First-principles data

Stillinger-Weber (force field) gives ordered Cd₀.₈Hg₀.₂Te (space group I-4, #82) (+2% biaxial strain in the (001) plane) an energy relative to the unstrained cell of 4.917 meV/atom and a mean in-plane stress, positive in tension of 1.136 GPa.
PET-MAD-S 1.6 (machine-learned potential) gives C15 TaV₂ (space group Fd-3m, #227) (-0.75% uniaxial strain along [001]) an energy relative to the unstrained cell of 0.671 meV/atom and a uniaxial stress, positive in tension of -1.843 GPa.
MACE-MPA-0 (machine-learned potential) predicts that Co₂NiCu₂ (space group R3m, #160) (-1.5% biaxial strain in the (0001) plane) has an energy relative to the unstrained cell of 6.211 meV/atom and a mean in-plane stress, positive in tension of -6.079 GPa.
DFT (LDA) predicts that YAlO₃ (space group R-3c, #167) (-3.6% uniaxial strain along [0001]) has an energy relative to the unstrained cell of 15.38 meV/atom and a uniaxial stress, positive in tension of -14.33 GPa.